Calculated properties

PET-OMat-S (machine-learned potential) run on tetragonal MgZnO₂ (P4/nmm, no. 129), 2/2 superlattice finished: bulk modulus K = 156 GPa
DFT-HSE06 run on tetragonal SrCaNb₂O₆ (P4/mmm, no. 123), 2/2 superlattice finished: calculated electronic band gap = 0.0 eV
OFR2 run on monoclinic W₄BC (P2/c, no. 13), 1/1 superlattice (remark: doubtful: it includes the strain energy of another functional's geometry) finished: formation energy per atom = -0.1 eV atom⁻¹
PET-OMAD-S (machine-learned potential) run on tetragonal HfPdRuCu (P4/mmm, no. 123), 1/1 superlattice finished: bulk modulus K = 183 GPa